DFT results

When a 2D slab of tin(IV) sulfide is calculated with DFT (LDA), the electron affinity is 5.44 eV.
We ran DFT (r2SCAN) on a 2D slab of Bi2Sb2Te3Se3 (remark: doubtful) and found that its electron affinity is 4.82 eV.
When BiRhCa(100) surface (Pnma) (t_film = 3.6 Å) is calculated with DFT (r2SCAN), the electron affinity is 3.33 eV.
We ran rVV10 on PtRb2H6(110) surface (Fm-3m) (t_film = 6.0 Å) and found that its electron affinity is 1.49 eV.
We ran DFT (PBEsol) on the (010) surface of BeZnSe2 (Pmn21) (7.6 Å film) and found that its electron affinity is 3.13 eV.
We ran HISS on Zn3Cd2S2Se3(11-20) surface (R3m) (t_film = 4.0 Å) and found that its electron affinity is 3.22 eV.
We ran DFT (PBEsol) on CsHS2O7(010) surface (P-1) (t_film = 7.6 Å) and found that its electron affinity is 2.32 eV.
When a (110) surface slab of Bi3SbS6 (~8 Å thick, indexed on the ordered crystal's axes, outermost S replaced by Te) is calculated with mTASK, the electron affinity is 4.12 eV.
We ran HISS+SOC on LuLiTe2(11-20) surface (R-3m) (t_film = 18.9 Å) and found that its electron affinity is 3.46 eV.
We ran hybrid DFT (HSE06) on CrPdO4(110) surface (I41md) (t_film = 6.7 Å) and found that its electron affinity is 6.21 eV.
When TiCaN2(100) surface (Pmmn) (t_film = 3.6 Å) is calculated with DFT (LDA), the electron affinity is 1.92 eV.
When a 2D slab of cobalt trichloride (R-3) (N = 2 layers) is calculated with r²SCAN+rVV10, the electron affinity is 5.42 eV.